Computed values

When a surface Rh atom (bonded to 2 H and 9 Rh; 0.1 Å above the adsorbate-free surface's top heavy atom; one of 2 alike) beside reacted Si2H6 (split into H2Si2 (on Rh) and 4 × H (on Rh)) on bare Rh(111) slab (coverage = 1.01/nm2) is calculated with r2SCAN ΔSCF on r2SCAN+rVV10 geometries (remark: its lab check passed, but had no case like this; other products may be lower), the BE(Rh 3d5/2) relative to the Fermi edge with single-line experimental calibration is 306.84 eV, the ΔEB(Rh 3d5/2) relative to the substrate line is -0.38 eV, the Rh 3d5/2 BE shift from the substrate line (initial-state part only) is -0.44 eV and the ΔBE_final(Rh 3d5/2) vs. substrate peak is 0.06 eV.